Calculated properties

Within DD-RSH-CAM, F replacing N (F_N) in orthorhombic Ta3N5 (occupying 8f with 3 Ta neighbours at an average 2.01 Å) (remark: a further charge may be stable) is found to have a highest stable charge of 2 e and a lowest stable charge of 0.00 e.
Within r2SCAN with HSE06 band edges, N on O's site in cubic Y2O3 (Ia-3) (remark: a further charge may be stable; this method missed its lab check) is found to have a highest stable charge of 3 e and a lowest stable charge of -1 e.
Within r2SCAN+rVV10 with HSE06 band edges, Cu replacing In (Cu_In) in zinc-blende InSb (F-43m, No. 216) (remark: a further charge may be stable; this method missed its lab check) is found to have a highest stable charge of 0.00 e.
Within hybrid DFT (HSE06), Ni replacing Si (Ni_Si) in ordered Ge0.25Si0.75 (P-4m2, No. 115) (ordered alloy, 4-fold Si-coordinated 1c site, mean host bond length 2.36 Å) (remark: a further charge may be stable; this method missed its lab check) is found to have a highest stable charge of 0.00 e and a lowest stable charge of -1 e.
Co on Mo's site in 2H-MoS2 (P63/mmc) was studied in DD-RSH-CAM (remark: this method missed its lab check), where its highest stable charge equals 0.00 e and its lowest stable charge equals -2 e.
A W interstitial (W_i) in ceria (CeO2) (Fm-3m, No. 225) was studied in r2SCAN with HSE06 band edges (remark: a lower state may be missing; a further charge may be stable), where its highest stable charge equals 6 e and its lowest stable charge equals 1 e.
Within hybrid DFT (HSE06), O replacing Sb (O_Sb) in AlSb (F-43m, No. 216) (remark: a further charge may be stable; this method missed its lab check) is found to have a highest stable charge of 1 e and a lowest stable charge of -1 e.
Within DD-RSH-CAM, Ru replacing Mo (Ru_Mo) in 2H-MoSe2 is found to have a highest stable charge of 1 e and a lowest stable charge of -1 e.
Within r2SCAN+rVV10 with HSE06 band edges, N replacing Se (N_Se) in GeAsSe (Pnna, No. 52) (remark: this method missed its lab check) is found to have a highest stable charge of 1 e and a lowest stable charge of -1 e.
Ni replacing Si (Ni_Si) in 4H-SiC (substitutional site 2b, coordination number 4 with C ligands, mean bond length at the site 1.89 Å) was studied in DD-RSH-CAM (remark: this method missed its lab check), where its highest stable charge equals 1 e and its lowest stable charge equals -2 e.
Within DD-RSH-CAM, Ti replacing La (Ti_La) in hexagonal La2O3 (P-3m1, No. 164) (remark: a further charge may be stable; this method missed its lab check) is found to have a highest stable charge of 1 e.
A N interstitial (N_i) in ZnInGaO4 (R3m, No. 160) was studied in r2SCAN with HSE06 band edges (remark: a lower state may be missing; a further charge may be stable), where its highest stable charge equals 3 e and its lowest stable charge equals 0.00 e.
Within DD-RSH-CAM, In on As's site in monoclinic As2Se3 (P21/c) (on the 4e site with 3 Se neighbours at a mean 2.42 Å) (remark: a further charge may be stable) is found to have a highest stable charge of 0.00 e.
Mn replacing Hf (Mn_Hf) in monoclinic HfO2 was studied in r2SCAN with HSE06 band edges (remark: a further charge may be stable; this method missed its lab check), where its highest stable charge equals 1 e and its lowest stable charge equals -2 e.
A Cl interstitial (Cl_i) in WO3 (P21/c, No. 14) was studied in r2SCAN with HSE06 band edges (remark: a lower state may be missing; a further charge may be stable), where its highest stable charge equals 3 e and its lowest stable charge equals -1 e.
Within DD-RSH-CAM, vanadium replacing In in bixbyite In2O3 (Wyckoff position 24d, coordinated by 6 O at an average distance of 2.19 Å) (remark: a further charge may be stable; this method missed its lab check) is found to have a highest stable charge of 2 e and a lowest stable charge of 0.00 e.
Within hybrid DFT (HSE06), interstitial Si in InAl7N8 (Cm) (an ordered alloy) (remark: a lower state may be missing; the guest may have taken a host atom's site; this method missed its lab check) is found to have a highest stable charge of 4 e.
Within r2SCAN with HSE06 band edges, Ba replacing Ga (Ba_Ga) in wurtzite GaN (P63mc, No. 186) (remark: this method missed its lab check) is found to have a highest stable charge of 1 e and a lowest stable charge of -1 e.
Within DD-RSH-CAM, Br at the As position in indium monoarsenide (remark: this method missed its lab check) is found to have a highest stable charge of 2 e and a lowest stable charge of 0.00 e.
Interstitial K in diamond-cubic Ge (Fd-3m) was studied in r2SCAN with HSE06 band edges (remark: a lower state may be missing; this method missed its lab check), where its highest stable charge equals 1 e and its lowest stable charge equals 0.00 e.
N on Te's site in trigonal Te (P3121) was studied in DD-RSH-CAM (remark: this method missed its lab check), where its highest stable charge equals 0.00 e and its lowest stable charge equals -1 e.
Within r2SCAN with HSE06 band edges, a Co interstitial (Co_i) in periclase (MgO) (remark: a lower state may be missing; a further charge may be stable) is found to have a highest stable charge of 3 e and a lowest stable charge of -1 e.
Within r2SCAN+rVV10 with HSE06 band edges, a Zn interstitial (Zn_i) in rhombohedral Sb2Te3 (remark: a further charge may be stable; a lower state may be missing; this method missed its lab check) is found to have a highest stable charge of 2 e and a lowest stable charge of 0.00 e.
Mg replacing Ti (Mg_Ti) in rutile (TiO2) was studied in r2SCAN with HSE06 band edges (remark: a further charge may be stable), where its highest stable charge equals 0.00 e and its lowest stable charge equals -2 e.
Within DD-RSH-CAM, a H interstitial (H_i) in α-Al2O3 (remark: this method missed its lab check) is found to have a highest stable charge of 1 e and a lowest stable charge of -1 e.
Sb replacing Te (Sb_Te) in sphalerite ZnTe was studied in hybrid DFT (HSE06) (remark: a further charge may be stable; not checked against measurements), where its highest stable charge equals 0.00 e and its lowest stable charge equals -1 e.
Te replacing As (Te_As) in zinc-blende GaAs (F-43m, No. 216) was studied in DD-RSH-CAM (remark: this method missed its lab check), where its highest stable charge equals 1 e and its lowest stable charge equals 0.00 e.
W on Y's site in rhombohedral YOF (R-3m) was studied in r2SCAN with HSE06 band edges, where its highest stable charge equals 3 e.
Bi on W's site in 2H-WSe2 (P63/mmc) was studied in r2SCAN+rVV10 with HSE06 band edges (remark: a charge may not be stable; this method missed its lab check), where its highest stable charge equals 1 e and its lowest stable charge equals -2 e.
Within r2SCAN+rVV10 with HSE06 band edges, Cu replacing Ge (Cu_Ge) in alpha-GeTe (R3m, No. 160) (remark: this method missed its lab check) is found to have a highest stable charge of 0.00 e and a lowest stable charge of -1 e.
Within r2SCAN with HSE06 band edges, Br replacing Se (Br_Se) in zinc-blende ZnSe (F-43m, No. 216) (remark: this method missed its lab check) is found to have a highest stable charge of 1 e and a lowest stable charge of 0.00 e.
Ba on In's site in zinc-blende InP (F-43m) was studied in hybrid DFT (HSE06) (remark: not checked against measurements), where its highest stable charge equals 1 e and its lowest stable charge equals -1 e.